DFT results

According to DFT-LDA, a two-dimensional structure of boron monoselenide (two layers, turned 180°, Se over Se) has an IP of 5.77 eV.

At the TASK level, a two-dimensional structure of LaFI2 shows an IP of 6.97 eV.

According to rVV10, a two-dimensional structure of germanium phosphide (two layers, parallel, P over a deeper P) has an IP of 5.19 eV.

According to TASK, a two-dimensional structure of NbS2H (two layers, parallel, S over H) has an IP of 6.60 eV.

According to DFT-LDA, a two-dimensional structure of GaAlSeS (remark: doubtful) has an IP of 5.53 eV.

At the HSE06+D3 level, a sheet of SiS2 (two layers, parallel, S over S) shows an IP of 7.01 eV.

According to HSE06 hybrid DFT, a sheet of PbAt2 (two layers, turned 180°, At over At) has an IP of 6.19 eV.

According to r2SCAN meta-GGA, a two-dimensional structure of VSe2H (two layers, parallel, Se over V) has an IP of 5.75 eV.